Simulation summary

At the r2SCAN level, Ti5VNiPd (Pmm2) shows a maximum distance from Ti to its first-shell neighbors of 3.043 Å. At the r2SCAN level, C54 TiSi2 (Fddd, orthorhombic) shows a maximum distance from Ti to its first-shell neighbors of 2.777 Å. According to r2SCAN, MgScTiCSn (Pmmm, orthorhombic) has a maximum distance from Ti to its first-shell neighbors of 2.139 Å. At the r2SCAN level, HfTi2N2 (Immm, orthorhombic) (under an applied pressure of 2.5 GPa) shows a maximum distance from Ti to its first-shell neighbors of 2.093 Å and a change in cell volume of -1.161 %.